First-principles data

CsIBr6 (C2/m) was studied in LDA, where its computed smallest valence-to-conduction band gap at the same k-point equals 1.003 eV.
Within r²SCAN+D3(BJ), HfSn2Se3S3 (R3) is found to have a computed smallest valence-to-conduction band gap at the same k-point of 1.116 eV.
Within DD-r²SCANH, Cu2InBTe4 (I-4) is found to have a computed smallest valence-to-conduction band gap at the same k-point of 1.494 eV.
Within M06-SX, Sc2CI2 (P-3m1) (-1.5% equibiaxial strain in (0001), other strain components zero) is found to have a computed smallest valence-to-conduction band gap at the same k-point of 2.109 eV.
V3TaCs4N8 (P-4m2) was studied in HSE06, where its computed smallest valence-to-conduction band gap at the same k-point equals 1.579 eV.
Sr2LuNbO6 (C2/m) was studied in WC, where its computed smallest valence-to-conduction band gap at the same k-point equals 3.159 eV.
HfSeCl2 (R3m) was studied in RS-DDH, where its computed smallest valence-to-conduction band gap at the same k-point equals 2.533 eV.
Within TM, Sc2TlRbS4 (P-6m2) is found to have a computed smallest valence-to-conduction band gap at the same k-point of 2.280 eV.
Within HSE06, Ge6HfSe8 (R-3) is found to have a computed smallest valence-to-conduction band gap at the same k-point of 1.806 eV.
AlIn7As2Sb6 (Pm) (in the Ga7AlAs2Sb6 lattice) was studied in r²SCAN (remark: doubtful: the cells may differ in a second way, such as a distortion that only some of them made, so their differences needn't come from the stated change), where its computed smallest valence-to-conduction band gap at the same k-point equals 0.465 eV.
Within LDA (VWN), Cs2SrZn2S4 (C2/m) is found to have a computed smallest valence-to-conduction band gap at the same k-point of 2.182 eV.
Within HSE06+D3(BJ), C22H32Se4 (P-1) is found to have a computed smallest valence-to-conduction band gap at the same k-point of 2.451 eV and an orientationally averaged effective hole mass (harmonic average) of 1.842 mₑ.
tin disulfide (R-3m) (+1.2% strain applied along the [1-100] axis) was studied in B1WC, where its computed smallest valence-to-conduction band gap at the same k-point equals 2.360 eV. Experiment gives unstrained SnS2 (CdI2 type, P-3m1) a smallest direct gap of 2.88 eV (single crystal, forbidden direct transitions, optical absorption).
Within HSE12s, PbSiP2 (I-42d) is found to have a computed smallest valence-to-conduction band gap at the same k-point of 0.729 eV.
ZrAs2O6F2 (P-3m1) (+1.2% strain applied along the [0001] axis) was studied in GW (G0W0@HSE06), where its computed smallest valence-to-conduction band gap at the same k-point equals 7.452 eV.
FeCaSrN2 (C2/m) was studied in PBEsol0, where its computed smallest valence-to-conduction band gap at the same k-point equals 3.005 eV and its largest local spin magnetic moment μ_spin equals 3.209 μ_B.
Within evGW0@r²SCAN, dicalcium aluminate (Immm) (in the Sr2Al2O5 lattice) is found to have a computed smallest valence-to-conduction band gap at the same k-point of 4.862 eV.
In4SiS4 (Cc) (uniaxial strain ∥ [010]: +2%, transverse dimensions constant) was studied in GW (G0W0@PBEsol), where its computed smallest valence-to-conduction band gap at the same k-point equals 1.029 eV.
C6H4Br2O2S (Pc) was studied in TASK, where its computed smallest valence-to-conduction band gap at the same k-point equals 3.904 eV.
HgPbCs2Cl6 (Fm-3m) (uniaxial strain ∥ [111]: -3.6%, transverse dimensions constant) was studied in LDA, where its computed smallest valence-to-conduction band gap at the same k-point equals 1.984 eV.
Within PBEsol, Pb4SSe2Te (C2/m) (-0.75% biaxial strain in the (001) plane) is found to have a computed smallest valence-to-conduction band gap at the same k-point of 0.280 eV.
Within HSE06, Li4Sr4Bi3Sb (I4mm) (+1.5% uniaxial strain along [100], other dimensions held) is found to have a computed smallest valence-to-conduction band gap at the same k-point of 1.216 eV, an orientationally averaged effective hole mass (harmonic average) of 0.209 mₑ, a strain energy of 1.349 meV atom⁻¹ and a uniaxial stress σ (positive in tension) of 0.974 GPa.
rubidium lead trichloride (R-3) ((11-20) biaxial strain, ε = +1.6%) was studied in PBEsol, where its computed smallest valence-to-conduction band gap at the same k-point equals 3.735 eV.
Within MN15-L, PbCa3H2 (Cmcm) is found to have a computed smallest valence-to-conduction band gap at the same k-point of 0.216 eV.